Relaxed structures from a DFT study of interstitial Na at the Lomer edge dislocation in Si (Fd-3m)

They can include metastable forms and reference structures, such as a clean host or a free molecule. Learned potentials proposed many of the starting structures, and made any amorphous part.

The defect in the dipole's cell (NaSi560, charge +1), relaxed in r2SCAN:
561
Lattice="19.118 -19.3038 -1.9265 19.1181 19.3038 1.9234 0 0 15.3992" pbc="T T T"
Si 27.356 -6.12 -0.114
Si 29.379 -4.571 -0.05
Si 19.199 -17.249 -0.002
Si 21.216 -15.868 -0.002
Si 17.393 -15.839 -0.002
Si 15.892 -11.68 -0.001
Si 19.625 -11.741 -0.002
Si 23.464 -11.74 -0.003
Si 12.126 -11.554 -0.001
Si 25.447 -10.382 -0.004
Si 10.194 -10.29 -0.001
Si 14.049 -10.292 -0.001
Si 17.781 -10.32 -0.002
Si 21.549 -10.349 -0.003
Si 8.273 -6.472 -0.001
Si 12.113 -6.472 -0.001
Si 15.821 -6.311 -0.002
Si 19.52 -6.198 -0.003
Si 23.371 -6.18 -0.007
Si 31.309 -6.052 -0.011
Si 10.193 -5.238 -0.001
Si 6.491 -5.022 -0.001
Si 13.895 -5.023 -0.002
Si 17.571 -4.815 -0.003
Si 21.379 -4.806 -0.006
Si 25.241 -4.736 -0.04
Si 33.358 -4.741 -0.009
Si 9.002 -1.246 -0.001
Si 11.383 -1.246 -0.001
Si 5.412 -0.767 -0.001
Si 14.972 -0.765 -0.002
Si 1.544 -0.71 -0.001
Si 18.84 -0.707 -0.004
Si 35.911 -0.664 -0.006
Si 22.701 -0.644 -0.02
Si 26.64 -0.502 -0.032
Si 31.982 -0.523 -0.021
Si 18.854 -18.591 1.924
Si 17.579 -14.484 1.923
Si 21.393 -14.498 1.923
Si 19.531 -13.108 1.923
Si 23.394 -13.141 1.922
Si 15.826 -12.991 1.924
Si 10.193 -9.01 1.924
Si 14.048 -9.009 1.924
Si 17.779 -8.985 1.923
Si 21.545 -8.96 1.922
Si 25.439 -8.949 1.922
Si 29.326 -8.942 1.922
Si 8.262 -7.746 1.924
Si 12.125 -7.746 1.924
Si 15.891 -7.622 1.923
Si 19.623 -7.563 1.923
Si 23.464 -7.575 1.922
Si 27.378 -7.52 1.922
Na 27.322 -4.536 1.922
Si 10.192 -3.993 1.924
Si 6.584 -3.722 1.924
Si 13.8 -3.723 1.924
Si 17.375 -3.461 1.923
Si 21.179 -3.444 1.923
Si 33.505 -3.353 1.922
Si 25.039 -3.271 1.922
Si 29.465 -3.041 1.923
Si 8.504 -2.478 1.924
Si 11.879 -2.478 1.924
Si 4.989 -2.098 1.925
Si 15.392 -2.097 1.923
Si 19.177 -2.049 1.923
Si 22.968 -1.973 1.923
Si 35.591 -2.015 1.922
Si 31.663 -1.854 1.922
Si 26.995 -1.783 1.922
Si 7.939 1.892 1.924
Si 12.448 1.893 1.924
Si 3.938 2.02 1.925
Si 16.448 2.022 1.923
Si 20.302 2.062 1.923
Si 24.097 2.114 1.924
Si 34.524 2.107 1.921
Si 27.621 2.488 1.922
Si 31.001 2.483 1.923
Si 10.193 3.106 1.924
Si 6.044 3.34 1.924
Si 14.342 3.34 1.924
Si 18.286 3.441 1.923
Si 22.11 3.47 1.923
Si 25.699 3.731 1.923
Si 32.924 3.726 1.922
Si 29.313 3.999 1.923
Si 8.258 7.474 1.923
Si 12.136 7.475 1.923
Si 16.04 7.568 1.924
Si 19.88 7.565 1.923
Si 23.613 7.626 1.923
Si 27.38 7.75 1.923
Si 10.197 8.914 1.922
Si 14.06 8.93 1.922
Si 17.956 8.957 1.923
Si 21.723 8.987 1.923
Si 25.456 9.012 1.923
Si 23.682 12.994 1.922
Si 16.124 13.132 1.921
Si 19.981 13.108 1.923
Si 18.12 14.498 1.922
Si 21.931 14.488 1.923
Si 19.199 -17.249 3.849
Si 21.216 -15.868 3.848
Si 17.394 -15.838 3.849
Si 15.892 -11.68 3.849
Si 19.625 -11.741 3.848
Si 23.464 -11.74 3.848
Si 12.126 -11.554 3.849
Si 25.447 -10.382 3.849
Si 10.194 -10.289 3.849
Si 14.049 -10.292 3.849
Si 17.781 -10.32 3.848
Si 21.549 -10.349 3.848
Si 8.273 -6.472 3.849
Si 12.113 -6.472 3.849
Si 15.821 -6.311 3.849
Si 19.52 -6.198 3.849
Si 10.193 -5.238 3.849
Si 6.491 -5.022 3.849
Si 13.895 -5.023 3.849
Si 17.571 -4.815 3.848
Si 9.002 -1.246 3.849
Si 11.383 -1.246 3.849
Si 5.412 -0.766 3.85
Si 14.972 -0.765 3.849
Si 35.911 -0.664 3.849
Si 7.545 0.543 3.849
Si 12.839 0.544 3.849
Si 3.605 0.667 3.85
Si 16.778 0.669 3.849
Si 30.504 1.251 3.848
Si 10.195 4.567 3.849
Si 6.168 4.737 3.849
Si 14.22 4.737 3.849
Si 18.111 4.81 3.849
Si 21.925 4.823 3.85
Si 25.607 5.029 3.849
Si 33.016 5.026 3.847
Si 29.313 5.243 3.848
Si 8.232 6.028 3.849
Si 12.157 6.029 3.849
Si 16.109 6.167 3.849
Si 19.973 6.199 3.849
Si 23.679 6.315 3.848
Si 27.391 6.476 3.848
Si 31.234 6.477 3.847
Si 17.96 10.346 3.849
Si 21.725 10.321 3.848
Si 25.457 10.295 3.848
Si 14.066 10.364 3.848
Si 16.043 11.734 3.849
Si 19.881 11.742 3.848
Si 23.614 11.682 3.848
Si 12.14 11.815 3.849
Si 22.122 15.843 3.848
Si 18.305 15.866 3.848
Si 20.316 17.252 3.848
Si 23.371 -6.179 3.852
Si 31.31 -6.052 3.856
Si 21.379 -4.806 3.852
Si 25.24 -4.736 3.884
Si 33.359 -4.74 3.853
Si 29.378 -4.572 3.896
Si 1.543 -0.71 3.85
Si 18.84 -0.707 3.85
Si 22.701 -0.644 3.867
Si 26.64 -0.503 3.877
Si 31.982 -0.522 3.865
Si 20.64 0.724 3.852
Si 24.508 0.789 3.856
Si 34.112 0.779 3.851
Si 28.122 1.262 3.851
Si 27.355 -6.12 3.959
Si 18.851 -18.593 5.773
Si 17.579 -14.483 5.774
Si 21.393 -14.499 5.773
Si 19.531 -13.107 5.773
Si 23.394 -13.141 5.773
Si 15.826 -12.991 5.774
Si 10.193 -9.01 5.774
Si 14.048 -9.008 5.773
Si 17.779 -8.985 5.774
Si 21.544 -8.961 5.775
Si 25.43 -8.958 5.782
Si 29.333 -8.951 5.782
Si 8.262 -7.745 5.774
Si 12.125 -7.746 5.774
Si 15.891 -7.622 5.774
Si 19.623 -7.563 5.774
Si 23.461 -7.576 5.78
Si 27.377 -7.547 5.849
Si 10.193 -3.993 5.774
Si 6.583 -3.722 5.774
Si 13.803 -3.722 5.774
Si 17.384 -3.459 5.773
Si 21.206 -3.435 5.776
Si 25.151 -3.326 5.792
Si 33.473 -3.34 5.776
Si 29.326 -3.092 5.792
Si 8.504 -2.478 5.774
Si 11.881 -2.478 5.774
Si 4.987 -2.099 5.774
Si 15.398 -2.098 5.773
Si 19.191 -2.051 5.774
Si 23.041 -2.013 5.78
Si 35.576 -2.017 5.774
Si 27.054 -1.888 5.775
Si 31.584 -1.887 5.779
Si 7.939 1.892 5.774
Si 12.448 1.893 5.774
Si 3.938 2.02 5.774
Si 16.448 2.022 5.774
Si 20.301 2.063 5.778
Si 24.095 2.114 5.782
Si 34.526 2.108 5.777
Si 27.624 2.49 5.777
Si 31.002 2.483 5.774
Si 10.193 3.106 5.774
Si 6.044 3.339 5.774
Si 14.342 3.34 5.774
Si 18.285 3.441 5.775
Si 22.109 3.47 5.776
Si 25.699 3.729 5.774
Si 32.924 3.726 5.772
Si 29.315 4 5.774
Si 8.258 7.474 5.775
Si 12.136 7.476 5.774
Si 16.04 7.568 5.774
Si 19.88 7.565 5.774
Si 23.613 7.626 5.773
Si 27.38 7.75 5.773
Si 10.197 8.914 5.776
Si 14.06 8.931 5.774
Si 17.956 8.957 5.774
Si 21.724 8.987 5.773
Si 25.456 9.012 5.773
Si 23.682 12.994 5.773
Si 16.125 13.133 5.775
Si 19.982 13.108 5.774
Si 18.121 14.499 5.774
Si 21.931 14.488 5.773
Si 19.198 -17.25 7.697
Si 21.215 -15.87 7.697
Si 17.392 -15.84 7.697
Si 15.891 -11.68 7.699
Si 19.625 -11.742 7.698
Si 23.462 -11.743 7.7
Si 12.126 -11.552 7.698
Si 21.548 -10.35 7.699
Si 25.443 -10.386 7.707
Si 10.194 -10.289 7.699
Si 14.05 -10.291 7.698
Si 17.781 -10.32 7.699
Si 8.273 -6.471 7.699
Si 12.114 -6.471 7.699
Si 15.824 -6.31 7.698
Si 19.526 -6.196 7.698
Si 23.391 -6.168 7.7
Si 27.351 -6.03 7.714
Si 31.281 -6.036 7.7
Si 10.193 -5.237 7.699
Si 6.49 -5.022 7.699
Si 13.896 -5.023 7.699
Si 17.575 -4.815 7.698
Si 21.389 -4.807 7.699
Si 25.282 -4.741 7.703
Si 33.343 -4.74 7.699
Si 29.319 -4.572 7.703
Si 9.003 -1.246 7.698
Si 11.384 -1.246 7.699
Si 5.411 -0.767 7.699
Si 14.974 -0.765 7.698
Si 1.542 -0.71 7.699
Si 18.845 -0.708 7.699
Si 22.715 -0.659 7.703
Si 35.907 -0.664 7.698
Si 26.662 -0.537 7.7
Si 31.968 -0.536 7.701
Si 7.545 0.543 7.699
Si 12.84 0.543 7.698
Si 3.604 0.667 7.699
Si 16.781 0.668 7.698
Si 20.651 0.715 7.699
Si 24.525 0.771 7.699
Si 34.102 0.771 7.698
Si 28.123 1.249 7.697
Si 30.504 1.248 7.698
Si 10.195 4.567 7.699
Si 6.169 4.736 7.699
Si 14.22 4.737 7.699
Si 18.111 4.81 7.699
Si 21.926 4.823 7.701
Si 25.608 5.029 7.699
Si 33.016 5.027 7.697
Si 29.313 5.244 7.699
Si 8.232 6.028 7.7
Si 12.157 6.029 7.699
Si 16.109 6.167 7.699
Si 19.973 6.199 7.699
Si 23.68 6.315 7.698
Si 27.392 6.476 7.698
Si 31.234 6.477 7.698
Si 17.959 10.346 7.699
Si 21.725 10.321 7.698
Si 25.457 10.296 7.698
Si 14.067 10.362 7.702
Si 16.043 11.732 7.7
Si 19.881 11.742 7.699
Si 23.614 11.683 7.698
Si 12.143 11.811 7.709
Si 22.119 15.843 7.698
Si 18.296 15.869 7.699
Si 20.312 17.251 7.698
Si 18.851 -18.593 9.622
Si 17.579 -14.484 9.621
Si 21.39 -14.501 9.622
Si 19.53 -13.108 9.622
Si 23.391 -13.146 9.622
Si 15.825 -12.992 9.623
Si 10.194 -9.01 9.624
Si 14.049 -9.008 9.623
Si 17.78 -8.984 9.623
Si 21.547 -8.958 9.622
Si 25.444 -8.939 9.623
Si 29.317 -8.931 9.622
Si 8.262 -7.745 9.624
Si 12.125 -7.745 9.623
Si 15.892 -7.622 9.623
Si 19.624 -7.563 9.622
Si 23.465 -7.573 9.622
Si 27.376 -7.492 9.622
Si 10.193 -3.992 9.624
Si 6.583 -3.722 9.624
Si 13.804 -3.722 9.623
Si 17.386 -3.46 9.622
Si 21.211 -3.435 9.622
Si 25.16 -3.337 9.622
Si 33.467 -3.34 9.622
Si 29.315 -3.105 9.622
Si 8.504 -2.478 9.623
Si 11.882 -2.478 9.624
Si 4.987 -2.099 9.624
Si 15.399 -2.098 9.623
Si 19.194 -2.052 9.622
Si 23.05 -2.018 9.623
Si 35.572 -2.019 9.621
Si 27.057 -1.892 9.622
Si 31.573 -1.892 9.622
Si 7.939 1.892 9.623
Si 12.449 1.892 9.623
Si 3.938 2.019 9.624
Si 16.45 2.021 9.623
Si 20.305 2.059 9.622
Si 24.103 2.104 9.623
Si 34.523 2.104 9.621
Si 27.623 2.482 9.622
Si 31.002 2.481 9.622
Si 10.193 3.105 9.623
Si 6.043 3.338 9.623
Si 14.344 3.339 9.623
Si 18.288 3.439 9.623
Si 22.115 3.464 9.623
Si 25.701 3.726 9.623
Si 32.924 3.725 9.622
Si 29.313 3.996 9.622
Si 8.258 7.474 9.626
Si 12.138 7.473 9.626
Si 16.04 7.568 9.624
Si 19.879 7.566 9.623
Si 23.613 7.627 9.623
Si 27.38 7.751 9.622
Si 10.201 8.91 9.633
Si 14.061 8.929 9.626
Si 17.956 8.957 9.624
Si 21.724 8.987 9.623
Si 25.457 9.013 9.623
Si 23.681 12.994 9.622
Si 16.115 13.136 9.624
Si 19.978 13.109 9.623
Si 18.115 14.498 9.623
Si 21.929 14.488 9.623
Si 19.199 -17.25 11.547
Si 21.215 -15.87 11.547
Si 17.394 -15.838 11.546
Si 15.891 -11.68 11.548
Si 19.624 -11.742 11.547
Si 23.461 -11.743 11.544
Si 12.125 -11.554 11.548
Si 21.547 -10.35 11.545
Si 25.442 -10.387 11.538
Si 10.194 -10.29 11.548
Si 14.049 -10.292 11.548
Si 17.781 -10.32 11.547
Si 8.273 -6.471 11.549
Si 12.114 -6.471 11.548
Si 15.824 -6.31 11.548
Si 19.526 -6.196 11.546
Si 23.391 -6.168 11.544
Si 27.351 -6.03 11.53
Si 31.281 -6.036 11.544
Si 10.193 -5.237 11.549
Si 6.49 -5.022 11.548
Si 13.896 -5.023 11.548
Si 17.575 -4.815 11.547
Si 21.389 -4.807 11.546
Si 25.282 -4.741 11.541
Si 33.343 -4.74 11.545
Si 29.319 -4.572 11.541
Si 9.003 -1.246 11.548
Si 11.384 -1.246 11.548
Si 5.411 -0.767 11.549
Si 14.974 -0.765 11.547
Si 1.541 -0.71 11.548
Si 18.845 -0.708 11.546
Si 22.715 -0.659 11.543
Si 35.907 -0.665 11.545
Si 26.663 -0.537 11.544
Si 31.968 -0.536 11.542
Si 7.545 0.543 11.548
Si 12.84 0.543 11.548
Si 3.604 0.667 11.549
Si 16.781 0.668 11.547
Si 20.651 0.715 11.545
Si 24.525 0.771 11.547
Si 34.102 0.771 11.545
Si 28.123 1.249 11.546
Si 30.504 1.248 11.547
Si 10.195 4.565 11.548
Si 6.168 4.735 11.548
Si 14.222 4.734 11.548
Si 18.111 4.809 11.547
Si 21.926 4.823 11.545
Si 25.608 5.029 11.546
Si 33.015 5.026 11.546
Si 29.314 5.244 11.545
Si 8.232 6.026 11.548
Si 12.16 6.024 11.548
Si 16.11 6.165 11.548
Si 19.974 6.199 11.547
Si 23.68 6.314 11.547
Si 27.392 6.476 11.547
Si 31.234 6.477 11.546
Si 17.958 10.347 11.548
Si 21.724 10.322 11.547
Si 25.457 10.296 11.548
Si 14.062 10.367 11.548
Si 16.04 11.733 11.548
Si 19.88 11.742 11.548
Si 23.613 11.683 11.547
Si 12.135 11.817 11.549
Si 22.118 15.844 11.548
Si 18.293 15.868 11.548
Si 20.31 17.251 11.547
Si 27.377 -7.547 13.395
Si 18.854 -18.592 13.472
Si 17.579 -14.484 13.472
Si 21.392 -14.499 13.472
Si 19.531 -13.108 13.472
Si 23.394 -13.142 13.471
Si 15.826 -12.991 13.473
Si 10.193 -9.01 13.473
Si 14.048 -9.009 13.473
Si 17.779 -8.985 13.472
Si 21.544 -8.961 13.47
Si 25.43 -8.959 13.462
Si 29.333 -8.952 13.461
Si 8.262 -7.746 13.473
Si 12.125 -7.746 13.473
Si 15.891 -7.622 13.472
Si 19.623 -7.563 13.471
Si 23.462 -7.576 13.464
Si 10.193 -3.992 13.473
Si 6.583 -3.722 13.473
Si 13.803 -3.722 13.473
Si 17.384 -3.459 13.471
Si 21.207 -3.435 13.469
Si 25.151 -3.326 13.452
Si 33.473 -3.34 13.468
Si 29.326 -3.091 13.452
Si 8.504 -2.478 13.473
Si 11.881 -2.478 13.474
Si 4.987 -2.099 13.474
Si 15.398 -2.098 13.472
Si 19.191 -2.051 13.471
Si 23.041 -2.012 13.465
Si 35.576 -2.018 13.47
Si 27.054 -1.888 13.469
Si 31.584 -1.887 13.464
Si 7.939 1.892 13.473
Si 12.448 1.892 13.473
Si 3.938 2.019 13.474
Si 16.448 2.021 13.472
Si 20.301 2.063 13.467
Si 24.095 2.113 13.464
Si 34.526 2.108 13.466
Si 27.624 2.49 13.466
Si 31.002 2.483 13.471
Si 10.193 3.105 13.473
Si 6.044 3.338 13.473
Si 14.343 3.339 13.473
Si 18.285 3.441 13.471
Si 22.11 3.47 13.47
Si 25.699 3.729 13.471
Si 32.924 3.726 13.471
Si 29.315 4.001 13.47
Si 8.258 7.474 13.472
Si 12.138 7.472 13.47
Si 16.041 7.567 13.472
Si 19.88 7.565 13.472
Si 23.613 7.626 13.472
Si 27.38 7.75 13.472
Si 10.201 8.909 13.464
Si 14.061 8.928 13.47
Si 17.957 8.956 13.472
Si 21.724 8.986 13.472
Si 25.457 9.012 13.472
Si 23.681 12.994 13.472
Si 16.115 13.136 13.472
Si 19.978 13.109 13.473
Si 18.115 14.498 13.472
Si 21.929 14.488 13.472
Si 7.545 0.543 15.398
Si 12.839 0.543 15.398
Si 3.606 0.667 15.399
Si 16.778 0.669 15.397
Si 20.64 0.724 15.392
Si 24.508 0.789 15.391
Si 34.111 0.778 15.391
Si 28.122 1.263 15.392
Si 30.505 1.25 15.397
Si 10.195 4.566 15.398
Si 6.168 4.736 15.398
Si 14.22 4.737 15.398
Si 18.111 4.809 15.397
Si 21.926 4.823 15.396
Si 25.607 5.029 15.396
Si 33.016 5.027 15.396
Si 29.313 5.243 15.396
Si 8.232 6.028 15.397
Si 12.157 6.028 15.397
Si 16.109 6.167 15.398
Si 19.974 6.199 15.397
Si 23.679 6.315 15.397
Si 27.391 6.476 15.397
Si 31.233 6.476 15.396
Si 17.96 10.346 15.397
Si 21.725 10.321 15.397
Si 25.457 10.295 15.397
Si 14.067 10.362 15.394
Si 16.043 11.732 15.395
Si 19.881 11.742 15.397
Si 23.614 11.682 15.397
Si 12.143 11.811 15.387
Si 22.119 15.844 15.397
Si 18.296 15.868 15.397
Si 20.312 17.252 15.397
